DFT results

Crystal; System; Functional; Remark; Result
amorphous SiC:H with a hydrogen content of 42 at.% (simulation cell Si40C44H60); reaction Si-H + H2 → Si-H + H2 of one molecule with one Si-H bond, for a single site chosen for its low-energy product, bond length 1.5 Å, the Si under attack bound to 1 H and 3 C and the departing H to 1 Si; transition-state theory on r²SCAN+rVV10; "not checked against measurements; the glass is a bond-switching model; other bonds change too; no tunnelling or back reaction"; "log₁₀(k0/s⁻¹) at 25 °C, with the zero-point term absorbed into the prefactor k0 11.1; base-10 logarithm of the unimolecular rate constant in s⁻¹ for reaction of the pre-reactive complex at 400 °C -9.6; log10(r/s⁻¹) for the per-bond rate r at 400 °C and an equilibrium gas pressure of 1 bar -13.3; log₁₀(k0/s⁻¹) at 400 °C, with the zero-point term absorbed into the prefactor k0 10.8; base-10 logarithm of the unimolecular rate constant in s⁻¹ for reaction of the pre-reactive complex at 900 °C -1.1; log10(r/s⁻¹) for the per-bond rate r at 900 °C and an equilibrium gas pressure of 1 bar -4.7"
amorphous Si2N2O; reaction Si-N + H2 → Si-H + H-N of one molecule with one Si-N bond, at one 1.69 Å bond picked as typical, with the attacked Si bonded to 1 O and 3 N, and the leaving N to 3 Si at angles of 90° and 156° to the bond; transition-state theory on r²SCAN+rVV10; "not checked against measurements; a learned potential made the glass; the attacked bond doesn't fully break; no tunnelling or back reaction"; log₁₀(k0/s⁻¹) at 900 °C, with the zero-point term absorbed into the prefactor k0 12.2
amorphous SiO2 with one OH group per six Si atoms (Si36O75H6 model); reaction Si-OH + H2 → Si-H + H2O of one molecule with one Si-OH bond, at a representative 1.61 Å Si–O bond, with the attacked Si coordinated by 4 O, and the leaving O by 1 H and 1 Si at 127° to that bond; transition-state theory on r²SCAN+rVV10; "not checked against measurements; the glass is a bond-switching model; no tunnelling or back reaction"; "log₁₀(k0/s⁻¹) at 25 °C, with the zero-point term absorbed into the prefactor k0 9.2; base-10 logarithm of the unimolecular rate constant in s⁻¹ for reaction of the pre-reactive complex at 400 °C -9.7; log10(r/s⁻¹) for the per-bond rate r at 400 °C and an equilibrium gas pressure of 1 bar -11.9; log₁₀(k0/s⁻¹) at 400 °C, with the zero-point term absorbed into the prefactor k0 9.2; base-10 logarithm of the unimolecular rate constant in s⁻¹ for reaction of the pre-reactive complex at 900 °C -1.8; log10(r/s⁻¹) for the per-bond rate r at 900 °C and an equilibrium gas pressure of 1 bar -4.0"
OSG (SiCOH) with two methyl groups per three Si atoms (modeled as Si27C18O45H54); reaction Si-O + H2O → Si-OH + H-O of one molecule with one Si-O bond, for one 1.61 Å Si–O bond chosen for its low-energy transition state, attacked Si coordinated by 4 O, leaving O by 2 Si, Si–O–Si angle 133°; transition-state theory on r²SCAN+rVV10; "not checked against measurements; the glass is a bond-switching model; no tunnelling or back reaction"; "log₁₀(k0/s⁻¹) at 25 °C, with the zero-point term absorbed into the prefactor k0 13.4; base-10 logarithm of the unimolecular rate constant in s⁻¹ for reaction of the pre-reactive complex at 400 °C 3.8; log10(r/s⁻¹) for the per-bond rate r at 400 °C and an equilibrium gas pressure of 1 bar -1.9; log₁₀(k0/s⁻¹) at 400 °C, with the zero-point term absorbed into the prefactor k0 12.4; base-10 logarithm of the unimolecular rate constant in s⁻¹ for reaction of the pre-reactive complex at 900 °C 7.2; log10(r/s⁻¹) for the per-bond rate r at 900 °C and an equilibrium gas pressure of 1 bar 1.1"
SiO2 (amorphous); reaction Si-O + CH3OH → Si-OCH3 + H-O of one molecule with one Si-O bond, one bond selected for low E_product, r = 1.62 Å, θ(Si–O–Si) = 143°, nearest neighbors of attacked Si: 4 O, of leaving O: 2 Si; transition-state theory on r²SCAN+rVV10; "not checked against measurements; a learned potential made the glass; no tunnelling or back reaction"; log₁₀(k0/s⁻¹) at 900 °C, with the zero-point term absorbed into the prefactor k0 13.1
hydrogenated amorphous SiCN with 39 atomic percent hydrogen (simulated as Si36N22C28H54); reaction Si-N + H2O → Si-OH + H-N of one molecule with one Si-N bond, one site chosen for a low TS, d(Si–N) = 1.77 Å, neighbors: 2 N + 2 C (attacked Si), 1 H + 2 Si (leaving N), angles to the bond at N = 116°, 118°; transition-state theory on r²SCAN+rVV10; "not checked against measurements; the glass is a bond-switching model; leaves out any barrier to the bond's final parting; no tunnelling or back reaction"; log₁₀(k0/s⁻¹) at 900 °C, with the zero-point term absorbed into the prefactor k0 11.3
Si40O40N18C10H14 model of amorphous SiOCN with 11 at.% hydrogen; reaction Si-N + H2 → Si-H + H-N of one molecule with one Si-N bond, one representative 1.77 Å bond forming Si–N–Si angles of 107° and 122°, with 1 O, 2 N and 1 C ligands on the attacked Si and 3 Si on the leaving N; transition-state theory on r²SCAN+rVV10; "not checked against measurements; the glass is a bond-switching model; the attacked bond doesn't fully break; no tunnelling or back reaction"; log₁₀(k0/s⁻¹) at 900 °C, with the zero-point term absorbed into the prefactor k0 12.5
phosphosilicate glass with one P to eight Si (modelled as Si32P4O74); reaction P-O + HF → P-F + H-O of one molecule with one P-O bond, at one 1.55 Å bond picked as typical, with the attacked P bonded to 4 O, and the leaving O to 1 P and 1 Si at an angle of 147° to the bond; transition-state theory on r²SCAN+rVV10; "not checked against measurements; the glass is a bond-switching model; other bonds change too; the highest of 3 saddles; the H passes by way of another atom; a higher saddle may lie on the way; no tunnelling or back reaction"; "log₁₀(k0/s⁻¹) at 25 °C, with the zero-point term absorbed into the prefactor k0 13.3; base-10 logarithm of the unimolecular rate constant in s⁻¹ for reaction of the pre-reactive complex at 400 °C 1.9; log10(r/s⁻¹) for the per-bond rate r at 400 °C and an equilibrium gas pressure of 1 bar -1.0; log₁₀(k0/s⁻¹) at 400 °C, with the zero-point term absorbed into the prefactor k0 13.0; base-10 logarithm of the unimolecular rate constant in s⁻¹ for reaction of the pre-reactive complex at 900 °C 6.6; log10(r/s⁻¹) for the per-bond rate r at 900 °C and an equilibrium gas pressure of 1 bar 1.7"
borophosphosilicate glass with three B and two P to 14 Si (modelled as Si28B6P4O75); reaction B-O + HF → B-F + H-O of one molecule with one B-O bond, at one 1.37 Å bond picked for a low transition state, with the attacked B bonded to 3 O, and the leaving O to 1 B and 1 Si at an angle of 127° to the bond; transition-state theory on r²SCAN+rVV10; "not checked against measurements; the glass is a bond-switching model; no tunnelling or back reaction"; "log₁₀(k0/s⁻¹) at 25 °C, with the zero-point term absorbed into the prefactor k0 13.3; base-10 logarithm of the unimolecular rate constant in s⁻¹ for reaction of the pre-reactive complex at 400 °C 5.1; log10(r/s⁻¹) for the per-bond rate r at 400 °C and an equilibrium gas pressure of 1 bar 1.8; log₁₀(k0/s⁻¹) at 400 °C, with the zero-point term absorbed into the prefactor k0 12.4; base-10 logarithm of the unimolecular rate constant in s⁻¹ for reaction of the pre-reactive complex at 900 °C 7.9; log10(r/s⁻¹) for the per-bond rate r at 900 °C and an equilibrium gas pressure of 1 bar 3.5"